DFT results

- HZO (Pc), substitutional carbon on the oxygen site (CO), on the O site with 1 Hf + 2 Zr neighbours at a mean 2.11 Å, net spin 1 μB at charge +1 and 0 μB at charge 0, in a metastable form at charge +1: HISS (remark: one charge is never the lowest (negative U); the host also self-traps holes; such barriers missed their lab check, and real ones can be far lower) classical barrier for hole capture at charge state 0 (configuration-coordinate diagram) 1.38 eV, non-radiative hole-capture barrier by Marcus theory, starting from charge state 0 1.38 eV
- sapphire (alumina), oxygen-yttrium pair (O_{i}–Y_{Al}), charge -1, spin 1/2, about C1 symmetry, nucleus: Al with 6 O at 1.84 to 2.04 Å, 1.9 Å from the atom with the most spin: PBEsol on HSE06 geometries (remark: this charge is never the stable one) quadrupole coupling constant CQ(²⁷Al) 5.06 MHz, integrated spin magnetization in the atom's Voronoi volume -0.004 electrons
- Ge(100)-(2×1), with one H on each dimer atom, after replacing 1.6 H per nm² by Br, 1.28 nm² cell: HSE06//r2SCAN+rVV10 (remark: r2SCAN+rVV10 missed its lab check on level shifts) vacuum-level shift ΔE_vac from the unmodified surface, with the slab-interior potential as reference 0.58 eV
- cubic yttrium oxide (Ia-3), hydrogen-germanium pair (H_{i}–Ge_{Y}), charge 0, C1 symmetry, local vibrational mode: the highest of 3, mainly a stretch of O-H: RPBE at r2SCAN's lattice (remark: rough, as the stretch pulls hard on its neighbours) mode frequency (harmonic) 2991 cm⁻¹
- an extra Ag atom in amorphous HfO2, charge 0, mean over cells: DD-PBE0 on r2SCAN geometries (remark: not checked against measurements; a learned potential made the glass; a lower path may be missing; charge or spin leaves the guest in some cells; may be too low, as a lower state was found) migration energy barrier to a distance of 10 Å, referenced to the lowest site 2.87 eV
- dangling bond on a silicon atom with two Si and one O nearest neighbors, in the vicinity of the HfSiO4/Si(001) interface, 0.7 Å into the Si from interface 1, the upper (001) face of Si against HfSiO4, total charge 0, reaction: Si• + HF → Si-F + H: LC-ωPBE (remark: one path at one site in one model; the released atom ends up bonded, not free; not checked against measurements) initial-state energy, EIS, with the lone neutral dangling bond and HF in the gas phase as the energy zero -0.16 eV, energy of the transition state with respect to the neutral dangling bond plus free HF 1.22 eV, EFS relative to neutral DB + HF(g) -1.04 eV
- tetragonal strontium titanate (I4/mcm), substitutional chromium on the titanium site (CrTi), charge +1, spin 1/2, about C1 symmetry, nucleus: O with 1 Ti at 1.83 Å, 1 Cr at 2.11 Å and 3 Sr at 2.67 to 2.78 Å, 2.11 Å from the atom with the most spin: r2SCAN on HSE06 geometries (remark: some of the distortion may be the host's own; in a test radical the isotropic part was over 25% off the all-electron value) Fermi contact hyperfine coupling a_iso of ¹⁷O -3.18 MHz, anisotropic part b of the ¹⁷O hyperfine interaction (A∥ = a_iso + 2b) -1.66 MHz
- zirconium trialuminide (I4/mmm), mode I cleavage on (100), D023 structure, cut between atomic planes 2.00 Å apart, with Zr and Al outermost on both sides: DFT (r2SCAN) (remark: not checked against measurements) work of cleavage into two relaxed (1×1) surfaces 3.57 J m-2, ideal work of separation W_sep to create two unrelaxed surfaces 3.63 J m-2, critical cleavage stress σc for rigid separation 25.7 GPa, critical opening δc at peak cohesive stress 0.67 Å, unrelaxed cleavage energy per broken bond 0.49 eV